First-principles data

S/Mo(110) at a coverage of 4.8 atoms/nm², recoil ejection of Mo from the surface, out-of-plane outward kick to Mo, recoil energy 7.765 eV, surface bonds 10 Mo-Mo and 1 Mo-S, 1.83 Å below the highest atom, 0.84 nm² cell, T 0 K, one MD run by r2SCAN molecular dynamics => magnetic moment from the spin density inside the Mo's atomic spheres at a simulation time of 129.74 fs 4.29 Bohr magnetons, magnetic moment from the spin density inside the Mo's atomic spheres at a simulation time of 163.71 fs 4.40 Bohr magnetons, magnetic moment from the spin density inside the Mo's atomic spheres at a simulation time of 206.18 fs 4.48 Bohr magnetons, magnetic moment from the spin density inside the Mo's atomic spheres at a simulation time of 261.39 fs 4.53 Bohr magnetons, magnetic moment from the spin density inside the Mo's atomic spheres at a simulation time of 329.33 fs 4.54 Bohr magnetons